Calculated properties

DFT (PBE) run on alpha-Ga (010), d_slab = 11.5 Å finished: N(E) within ~0.2 eV of E_F = 0.568 states/eV per atom
DFT (PBEsol) run on PdNiGeSi in Pmm2 finished: N(E) within ~0.2 eV of E_F = 0.316 states/eV per atom, Fermi velocity averaged over the Fermi surface = 6.107 10⁵ m/s
DFT (PBEsol) run on WOS in Cmmm, (100) surface, 6.9 Å film finished: N(E) within ~0.2 eV of E_F = 0.774 states/eV per atom
r2SCAN meta-GGA run on CoRu in R-3m, (11-20) surface, 6.4 Å film finished: N(E) within ~0.2 eV of E_F = 1.162 states/eV per atom, degree of spin polarisation around E_F = -17.15 %, largest atomic spin magnetic moment = 1.925 Bohr magnetons